When the (110) surface plane of B6 Sr1 [Pm-3m, No. 221] (14.8 Å thick film) is calculated with PET-MAD-S 1.6+D3(BJ) (machine-learned potential), the surface energy γ is 3.50 J m-2.
When Zn substituting for Si (next to 1 Ir, 1 Si and 7 Y) in Y2IrSi2 [C2/m] (1 in 12) is calculated with DFT (r2SCAN), the a is 10.66 Å, the unit-cell parameter b is 4.201 Å, the c-axis lattice parameter is 10.08 Å, the mean dopant-site bond length (CN = 9) is 2.926 Å and the change in average atomic volume is 0.648 %.
We ran hybrid DFT (HSE06) on the (10-10) surface plane of Hf1 In1 Ir1 [P-62m, No. 189] (22.1 Å thick film) and found that its E_vac − EF is 4.22 eV.
When the (010) surface plane of Se3 Ti2 [P2_1/m, No. 11] (8.8 Å thick film) is calculated with HSEsol, the calculated bandgap is 0.00 eV.